GGA-PBEsol predicts that Ni3AgAl4 [Cmmm] (+1.5% biaxial strain in the (001) plane, other dimensions held) has an average nearest-neighbor distance of 2.552 Å, a shortest Ni nearest-neighbour distance of 2.521 Å and a maximum first-shell bond length around nickel of 3.181 Å. LDA predicts that TaZrC₂ [R3̄m] (strained +3% in shear between [11̄00] and [0001]) has an average nearest-neighbor distance of 2.214 Å, a shortest Ta nearest-neighbour distance of 2.195 Å and a maximum first-shell bond length around tantalum of 2.238 Å. GGA-PBEsol gives zincblende Si₀.₅Ge₀.₅ [F4̄3m] ((001) plane strained biaxially by -2.25%, remaining dimensions unchanged) an average nearest-neighbor distance of 2.370 Å, a shortest Ge nearest-neighbour distance of 2.370 Å and a maximum first-shell bond length around germanium of 2.370 Å. GGA-PBEsol gives cubic perovskite CaMoO3 [Pm-3m] (on the lattice of SrMoO3) an average nearest-neighbor distance of 2.138 Å and an average nearest-neighbor distance at the 12-coordinate Ca site of 2.793 Å. r²SCAN predicts that Zr₅C₂N₃ [C2/m] (cell parameters taken from Ti₅C₂N₃) has an average nearest-neighbor distance of 2.132 Å and an average nearest-neighbor distance at the 6-coordinate Zr site of 2.138 Å. r²SCAN predicts that a two-dimensional crystal of ordered W₀.₂₅Mo₀.₇₅S₀.₂₅Se₁.₇₅ (biaxially strained in plane by +1%) has an average nearest-neighbor distance of 2.506 Å, a vertical distance between the top and bottom atoms of 3.379 Å, a shortest Se nearest-neighbour distance of 2.534 Å and a maximum first-shell bond length around selenium of 2.554 Å. GGA-PBEsol gives LiGaS2 [P-3m1] (+3% biaxial strain in the (0001) plane, other dimensions held) an average nearest-neighbor distance of 2.537 Å, a shortest S nearest-neighbour distance of 2.494 Å and a maximum first-shell bond length around sulfur of 2.664 Å. r²SCAN gives PbPd₂Li [Fm3̄m] (cell parameters taken from LiPd₂Ge) an average nearest-neighbor distance of 2.610 Å and an average nearest-neighbor distance at the 8-coordinate Pb site of 2.610 Å.